Calculated properties

DFT-r2SCAN gives Hf<sub>3</sub>TiCr<sub>2</sub>Ir<sub>2</sub> (#107) (remark: doubtful) a ΔE<sub>f</sub> of -0.48 eV per atom. PET-OMAD-S (machine-learned potential) predicts that HfZr2AlN (Cmcm) has a ΔE<sub>f</sub> of -1.07 eV per atom.